DFT results

| Crystal | Symmetry | System | Theory | Calculated band gap [eV] |
|---|---|---|---|---|
| HfZr₅In₄ | P4/mmm | (110) face, 8.8-Å-thick slab | r2SCAN+SOC | 0.00 |
| Bi2Ge2O7 | C2/m | - | evGW0@PBEsol | 3.32 |
| MgScAu₂Si₂ | P6̄m2 | (112̄0) face, 6.3-Å-thick slab | r2SCAN+SOC | 0.00 |
| PdPtPTe₃ | C2/m | - | optB88-vdW | 0.00 |
| VAu₃ | P4/nmm | (101) face, 9.1-Å-thick slab | HSE | 0.00 |
| CoAg₃Cu₂ | C2/m | (100) face, 16.4-Å-thick slab | HSE12 | 0.00 |
| Ba₂Bi₂S₅ | C2/m | - | r²SCAN | 1.68 |
| Hf₂NbSnS₈ | P2/m | - | rev-vdW-DF2 | 0.00 |